Calculated properties

## gas-phase dissociative ionization e⁻ + Si(OMe)3(OtBu) → Si(OMe)3⁺ + OtBu + 2 e⁻
B2GP-PLYP-D3(BJ)//ωB97X-D3(BJ) results
remark: not checked against measurements
thermochemical threshold at 0 K: 11.42 eV

## gas-phase dissociative electron attachment e⁻ + PH2(iPr) → PH2 + iPr⁻
r2SCAN-D4//ωB97X-D3(BJ) results
remark: not checked against measurements
thermochemical threshold at 0 K: 2.92 eV